First-principles data

- hafnon (HfSiO4), La substituting for Hf neighboring Y substituting for Hf, in its lowest form at each charge: hybrid DFT (HSE06) (remark: the supercell may bias an open shell's anisotropy; it may have changed its form; not checked against measurements) E_form(ε_biax = +2%) − E_form(ε_biax = 0), (001) plane, q = -1, E_F = E_V -925 meV